Formula  Symmetry  Method  net spin moment [Bohr magnetons per atom]
LiAlO2  Pnma  r²SCAN+rVV10  0.00
C1 Hf1 Nb1  Pmn21  DFT-r2SCAN  0.00
Bi3Al5O12  Ia-3d  DFT-r2SCAN  0.00
As1 Ga1 Se1 Si1  R3m  r²SCAN+D4  0.00
AgZn2AlSe4  I-4  HSE06+D3  0.00
In2Ga2AsP3  C2  DFT-HSE06  0.00
C16 Li1 Na2 Te1  R-3m  DFT-r2SCAN  0.00
NaBiW2O8  I-4  DFT-r2SCAN  0.00